Simulation summary

- BOs2Sb (space group P2_1): SevenNet-l3i5 (machine-learned potential) (remark: doubtful: it relaxed to a cell whose proportions differ from the given one's by over 8%) formation energy 0.15 eV/atom
- Ag2Br6Sn (space group Fm-3m): DFT-LDA formation energy -0.48 eV/atom
- Mg4CePtAg2 (space group R-3m): DFT (PBE) (remark: doubtful: it includes the strain energy of another functional's geometry) formation energy -0.27 eV/atom
- C2SiSn (space group P3m1): DFT (PBEsol) (remark: doubtful: it includes the strain energy of another functional's geometry) formation energy 0.41 eV/atom